Computed values

When SrAgZn [#189] is calculated with DFT-HSE06, the formation energy from the elements is -0.18 eV/atom.